First-principles data

crystal & symmetry & case & functional & remark & result \\
\hline
ZrSnGeSi3N8 & R3m & +1.2% uniaxial strain along [0001] & GLLB-SC & - & hole mass (harmonic mean over directions) 0.489 m_e \\
Pb₂HfZrO₆ & Pmm2, #25 & - & DFT-PBE & doubtful & hole mass (harmonic mean over directions) 0.578 m_e \\
W₇Mo & P4̄m2, #115 & uniaxially strained by -0.8% along [001] & EAM (force field) & - & energy relative to the unstrained cell 1.475 meV/atom; uniaxial stress, positive in tension -3.560 GPa \\
TaNbN₂ & Pmma, #51 & - & r2SCAN+SOC & - & theoretical band gap 0.00 eV \\